DFT results

Formula; Symmetry; Case; Theory; Remark; Result; lab value
VTi3Si2Ge2; Pm; keeping the HfTi3Si2Ge2 lattice; revPBE; -; density of states within about 0.2 eV of the Fermi level 0.583 states/eV per atom; -
TaCo2Ni; Pmm2; -; DFT-PBEsol; -; "density of states within about 0.2 eV of the Fermi level 0.869 states/eV per atom; mean Fermi velocity 2.684 10⁵ m/s; spin polarisation near the Fermi level -40.59 %; largest spin moment on one atom 1.393 μB"; -
MnFePd6; P4/mmm; -; DFT-PBE; -; "density of states within about 0.2 eV of the Fermi level 0.742 states/eV per atom; spin polarisation near the Fermi level -19.13 %; largest spin moment on one atom 3.911 μB"; -
Co3NiGe4; R3; keeping the Co3NiSi4 lattice; DFT-PBEsol; -; density of states within about 0.2 eV of the Fermi level 0.387 states/eV per atom; -
TiTaAlC; P-3m1; +1.5% biaxial strain in the (0001) plane; DFT-PBEsol; -; "density of states within about 0.2 eV of the Fermi level 0.290 states/eV per atom; energy relative to the unstrained cell 6.685 meV/atom; mean in-plane stress, positive in tension 5.447 GPa"; -
A15 Ta3Au; -; -; DFT-PBE; -; density of states within about 0.2 eV of the Fermi level 1.397 states/eV per atom; -
MnFePtCo; P4mm; -4.5% [001] uniaxial strain; DFT-PBE; -; "density of states within about 0.2 eV of the Fermi level 0.669 states/eV per atom; spin polarisation near the Fermi level -56.34 %; largest spin moment on one atom 3.547 μB"; -
CuPt; P-6m2; keeping the NiPt lattice; DFT-PBEsol; doubtful; density of states within about 0.2 eV of the Fermi level 0.414 states/eV per atom; -
TaVN2; P-6m2; -2.4% isotropic strain within the (10-10) plane; DFT-PBE; -; "density of states within about 0.2 eV of the Fermi level 0.103 states/eV per atom; mean in-plane stress, positive in tension -20.33 GPa"; -
Ni4SiGe3; Pm; -; DFT-r2SCAN; -; density of states within about 0.2 eV of the Fermi level 0.278 states/eV per atom; -
TaVCN; Pmm2; +1.5% uniaxial strain along [100], other dimensions held; PBE+rVV10L; -; density of states within about 0.2 eV of the Fermi level 0.682 states/eV per atom; -
HfN (hafnium nitride); F-43m; -; DFT-PBEsol; -; "density of states within about 0.2 eV of the Fermi level 0.317 states/eV per atom; mean Fermi velocity 7.499 10⁵ m/s"; -
RuIr2Co; C2/m; (001) biaxial strain, ε∥ = +1.6%, ε⊥ = 0; WC; -; "density of states within about 0.2 eV of the Fermi level 1.204 states/eV per atom; mean Fermi velocity 4.037 10⁵ m/s; spin polarisation near the Fermi level -9.95 %; largest spin moment on one atom 1.312 μB"; -
Na2Sn2O5; P4/mmm; -; DFT-PBEsol; doubtful; density of states within about 0.2 eV of the Fermi level 0.063 states/eV per atom; -
VMo3N4; P-3m1; -1% isotropic strain within the (0001) plane; DFT-r2SCAN; -; "density of states within about 0.2 eV of the Fermi level 0.388 states/eV per atom; energy relative to the unstrained cell 4.703 meV/atom; mean in-plane stress, positive in tension -7.606 GPa"; -
Sr2VNbO6; P4/mmm; -; DFT-PBEsol; -; "density of states within about 0.2 eV of the Fermi level 0.305 states/eV per atom; spin polarisation near the Fermi level 44.34 %; largest spin moment on one atom 1.144 μB"; -
Na2Mg2CSe; Pmm2; -; PBE+D3; -; density of states within about 0.2 eV of the Fermi level 0.066 states/eV per atom; -
RuCoSi4; R-3m; -; DFT-r2SCAN; -; density of states within about 0.2 eV of the Fermi level 0.283 states/eV per atom; -
WMoN2; P-3m1; +2% isotropic strain within the (0001) plane; DFT-r2SCAN; -; "density of states within about 0.2 eV of the Fermi level 0.437 states/eV per atom; mean Fermi velocity 7.221 10⁵ m/s"; -
RuNi2Si6; P-3m1; +0.8% biaxial strain in the (0001) plane; DFT-PBEsol; -; "density of states within about 0.2 eV of the Fermi level 0.263 states/eV per atom; mean in-plane stress, positive in tension 2.262 GPa"; -
RuCoB2; I-4m2; -; AM05; -; density of states within about 0.2 eV of the Fermi level 0.504 states/eV per atom; -
NiAg2In; P3m1; -; RPBE; -; "density of states within about 0.2 eV of the Fermi level 0.587 states/eV per atom; mean Fermi velocity 5.203 10⁵ m/s; shear modulus (Hill average) 22.94 GPa; Young's modulus (Hill average) 62.75 GPa; elastic constant C11 98.39 GPa; elastic constant C12 67.86 GPa"; -
TaTiIr4; F-43m; -; revPBE; -; density of states within about 0.2 eV of the Fermi level 1.296 states/eV per atom; -
Bi2TiAlO6; Fm-3m; -; DFT-r2SCAN; doubtful; density of states within about 0.2 eV of the Fermi level 0.338 states/eV per atom; -
Cd3B2Ge3C2; P-6m2; -; DFT-PBEsol; -; density of states within about 0.2 eV of the Fermi level 0.328 states/eV per atom; -
C54 TiSi2; Fddd; -; WC; -; density of states within about 0.2 eV of the Fermi level 0.365 states/eV per atom; -
ZrTiSi2; P2_1/m; +1.6% isotropic strain within the (001) plane; DFT-r2SCAN; -; density of states within about 0.2 eV of the Fermi level 0.269 states/eV per atom; -
BaCaCu2O4; Amm2; 2 GPa; WC; -; density of states within about 0.2 eV of the Fermi level 0.183 states/eV per atom; -
Li4AgInGe2; R-3m; -; DFT-PBE; -; density of states within about 0.2 eV of the Fermi level 0.315 states/eV per atom; -
SnGe; F-43m; -; DFT (LDA); doubtful; density of states within about 0.2 eV of the Fermi level 0.042 states/eV per atom; -
W (tungsten); -; -; SCAN; -; "density of states within about 0.2 eV of the Fermi level 0.408 states/eV per atom; mean Fermi velocity 9.035 10⁵ m/s; shear modulus (Hill average) 156.1 GPa; Young's modulus (Hill average) 406.4 GPa; elastic constant C11 590.3 GPa; elastic constant C12 216.5 GPa"; shear modulus 150 GPa, Young's modulus 411 GPa (bcc), C11 501 GPa (bcc, single crystal, 298 K), C12 198 GPa (bcc, single crystal, 298 K)
TiMo3N4; P-3m1; +2% isotropic strain within the (0001) plane; DFT-PBE; -; density of states within about 0.2 eV of the Fermi level 0.424 states/eV per atom; -